Simulation summary

Compound & Space group & System & Functional & Remark & A$_{iso}$(¹H) [MHz] & Axial component b of the ¹H hyperfine tensor (with A∥ = a + 2b) [MHz] & N↑ − N↓ in the atom's Voronoi cell [electrons] \\
\hline
wurtzite AlN & P6$_{3}$mc, no. 186 & (H$_\text{i}$–Ge$_\text{Al}$) defect complex, charge -1, spin 1/2, about Cs symmetry, nucleus: H with 1 Ge at 1.66 Å and 2 Al at 1.85 Å, part of the defect, 1.66 Å from the atom with the most spin & DD-PBE0 on HSE06 geometries & this charge is never the stable one & 2.31 & 2.53 & 0.006 \\